Computed values

1. ordered Si0.5Ge0.5 (Cm, monoclinic): DFT-LDA energy relative to the Pmma order 0.396 meV/atom
2. ordered Ta0.5Nb0.5N (Fdd2, orthorhombic): r2SCAN meta-GGA (remark: doubtful: it includes the strain energy of another functional's geometry) energy relative to the Pmma order -3.929 meV/atom
3. O5SbTa (Amm2, orthorhombic): MACE-MPA-0 (machine-learned potential) energy relative to the Pmma order 10.86 meV/atom
4. ordered Sn0.5Si0.5 (F-43m, cubic), Pmm2-ordered, unlike-pair fraction 100%: DFT (PBE) energy relative to the Pmma order -11.85 meV/atom